According to GGA-PBE, a (100)-oriented surface of YTaO4 (yttrium tantalum oxide) (I-4m2) (8.0 Å film) has an electron affinity χ of 3.00 eV. In the lab, HfO2 (phase not stated) shows an electron affinity of 2.5 eV. According to RPBE, a (001)-oriented surface of rutile HfO2 (8.0 Å film) has an electron affinity χ of 1.40 eV. At the PBE+D3(BJ) level, a two-dimensional (2D) nanosheet of WMoSe4 (tungsten molybdenum selenide) (Pmmn) (3 layers) shows an electron affinity χ of 3.92 eV. At the GGA-PBE level, a (110)-oriented surface of cubic BAs (F-43m) (6.8 Å film) shows an electron affinity χ of 4.57 eV. At the HSE06@PBE level, a (100)-oriented surface of Si2CN4 (Aea2) (11.1 Å film) shows an electron affinity χ of 2.32 eV. At the GGA-PBE level, a (11-20)-oriented surface of MgCd2Te3 (magnesium cadmium telluride) (P3m1) (4.7 Å film) shows an electron affinity χ of 3.39 eV. According to r²SCAN+rVV10, a two-dimensional (2D) nanosheet of TiPtSe3Te (Pm) (1 layer) (remark: doubtful) has an electron affinity χ of 4.91 eV. According to HSE06@PBE, a (010)-oriented surface of MgZn2Se3 (magnesium zinc selenide) (Imm2) (6.1 Å film) has an electron affinity χ of 3.61 eV.